Formula	Space group	Theory	Result
PbSe3	Pnma	r2SCAN+rVV10	solar energy absorption of an opaque layer 63 %; fraction of daylight transmitted by a 10-nm-thick film 35 %; width of the energy range where the principal components of Re ε differ in sign 0.00 eV; mean imaginary part of the interband dielectric function from 800 to 2500 nm 5.8
RhAu$_7$	Fm$\bar{3}$m	DFT-r2SCAN	elastic constant C$_{11}$ 175 GPa; elastic constant C$_{12}$ 157 GPa; elastic constant C$_{44}$ 26.7 GPa
MgZnGa4	Pmmm	DFT-r2SCAN	mean Bader atomic volume of magnesium 6.8 Å³; mean Bader atomic volume of zinc 15.4 Å³; mean Bader atomic volume of gallium 20.6 Å³
BaPrMn$_2$O$_6$	P4/mmm	r2SCAN+U	real part of the dielectric function at 633 nm 1.2; imaginary part of the dielectric function at 633 nm 3.6
Li6CrH8	Fm-3m	DFT-r2SCAN	electron occupation of the 3d subshell per chromium atom 4.9; DOS-weighted average of E − E$_F$ over occupied Cr 3d states -3.74 eV; electron occupation of the 1s subshell per hydrogen atom 1.5; DOS-weighted average of E − E$_F$ over occupied H 1s states -5.46 eV
PbFe$_3$O(PO$_4$)$_3$	P2$_1$/m	r2SCAN+U	average QTAIM charge of Pb 1.56 e; average QTAIM charge of Fe 2.01 e; average QTAIM charge of P 3.88 e; average QTAIM charge of O -1.48 e
Ca$_7$Pd$_2$Au$_2$	Imm2	DFT-r2SCAN	D(E$_F$) 0.45 per eV per atom
EuCrOsO$_6$	P$\bar{3}$1c	DFT-r2SCAN	calculated band gap E$_g$ of the nonmetallic spin channel 2.71 eV